Calculated properties

* substrate-free Hf0.5Zr0.5O2 film with a thickness of 12 cation layers, cut parallel to the (011) plane of the polar Pca21 crystal, polar axis along c, alternating Hf and Zr planes, clean surfaces: r2SCAN+rVV10 (remark: not checked against measurements; it may have no barrier to the lower form; only metastable) ⟨dM–O⟩ for μ_2-O at the positive polar surface 2.00 Å, average Bader charge of 2-fold coordinated O on the positive polar surface -1.26 e, ⟨dM–O⟩ for μ_3-O at the positive polar surface 2.16 Å, average Bader charge of 3-fold coordinated O on the positive polar surface -1.34 e
* substrate-free ZrO2 film with a thickness of 3 cation layers, cut parallel to the (100) plane of the polar Pca21 crystal, without surface passivation, polar axis along [001]: r2SCAN+rVV10 (remark: not checked against measurements; it may have no barrier to the lower form; only metastable) mean d(M–O_2c) on the lower-E_vac face 2.03 Å, mean Bader partial charge of O with cation coordination number 2 at the lower-vacuum-level termination -1.27 e, mean d(M–O_3c) on the lower-E_vac face 2.10 Å, mean Bader partial charge of O with cation coordination number 3 at the lower-vacuum-level termination -1.34 e
* a free-standing (011) film of 5 cation layers cut from polar orthorhombic (Pmn21) HfO2, indexed on a 3.4 × 5.1 × 3.8 Å cell, at -3% biaxial strain, bare, faces named by its polarization as cut: r2SCAN+rVV10 (remark: not checked against measurements; the film left that phase as it relaxed, and what it became depends on the search) ⟨dM–O⟩ for μ_2-O at the positive polar surface 1.97 Å, average Bader charge of 2-fold coordinated O on the positive polar surface -1.22 e, ⟨dM–O⟩ for μ_3-O at the positive polar surface 2.10 Å, average Bader charge of 3-fold coordinated O on the positive polar surface -1.32 e, ⟨dM–O⟩ for μ_4-O at the positive polar surface 2.17 Å, average Bader charge of 4-fold coordinated O on the positive polar surface -1.35 e